Simulation summary

Al(CH3)2* → Al(CH3)* + CH3* on Al/Ru-terminated RuAl(110) by RPBE//rev-vdW-DF2 (remark: no saddle, as the path falls straight to the products) => ΔE_max of the proposed path vs. adsorbed reactant 0.00 eV
the reaction Ni(CO)* → Ni* + CO* on Ni-terminated δ-Ni2Si(100) (axes b < a < c) precovered with 5.7 CO per nm², 1.05 nm² cell by optB88-vdW//rev-vdW-DF2 (remark: the same calculation in rev-vdW-DF2 missed its lab check on clean surfaces' barriers; the surface itself rearranges; no saddle, and the path may rise further) => ΔE_max of the proposed path vs. adsorbed reactant 0.82 eV
reaction Cu(cyclo[CCHCHCHCH])(P(CH3)3)* → Cu(P(CH3)3)* + cyclo[CCHCHCHCH]* on Al-terminated θ-CuAl2(001) by rev-vdW-DF2 (remark: this method missed its lab check; no saddle, as the path falls straight to the products) => ΔE_max of the proposed path vs. adsorbed reactant 0.04 eV
MoO2Cl2* → MoOCl2* + O* on Mo(321) precovered with 12.6 NH/nm², 1.11 nm² cell by optB88-vdW//rev-vdW-DF2 (remark: the same calculation in rev-vdW-DF2 missed its lab check on clean surfaces' barriers; a bond is so stretched that an adsorbate may be little more than its pieces; it may split as it lands; the barrier may be far too high, as the path may not begin at the reactant's lowest pose; the layer rearranges into a higher form than its reference, and a lower one may exist; the barrier may be far too high, as the top wasn't joined to the reactant; no saddle, as the path falls straight to the products) => ΔE_max of the proposed path vs. adsorbed reactant 0.64 eV
BH2OC(CH3)(CHC(CH3)(O))(ads) → BHOC(CH3)(CHC(CH3)(O))(ads) + H(ads) on Ir(211) by RPBE//rev-vdW-DF2 (remark: a bond is so stretched that an adsorbate may be little more than its pieces; a lower, chelated state may have been missed; the path may not begin at the reactant's pose; no saddle, as the path falls straight to the products) => ΔE_max of the proposed path vs. adsorbed reactant 0.18 eV
dissociation of adsorbed Al(CH3)ClI into Al(CH3)Cl* and I* on Al-terminated ZrAl3(110) (D0₂₃ structure) by optB88-vdW//rev-vdW-DF2 (remark: the same calculation in rev-vdW-DF2 missed its lab check; no saddle, as the path falls straight to the products; the top lies below the separated reactants or products) => ΔE_max of the proposed path vs. adsorbed reactant -0.07 eV, highest energy on the proposed pathway, relative to the vapor-phase reactant -2.06 eV
dissociation of adsorbed MoO2Br into MoO2* and Br* on Si-terminated Mo5Si3(110) by RPBE//rev-vdW-DF2 (remark: no saddle, and the path may rise further) => ΔE_max of the proposed path vs. adsorbed reactant 0.04 eV
NbI5* → NbI4* + I* on Cl-precovered, Si-terminated NbSi2(10-12) (7.8 Cl/nm²), 1.53 nm² cell by rev-vdW-DF2 (remark: this method missed its lab check on clean surfaces' barriers; the surface itself rearranges; the layer rearranges into a lower form than its reference; an adsorbed state may be short-lived; it may split as it lands; the layer has a lower arrangement that the search missed; counts from the reactant's rearranged layer; the top may be too high, as its layer is in a higher form than the reactant's; no saddle, as the path falls straight to the products) => ΔE_max of the proposed path vs. adsorbed reactant 0.14 eV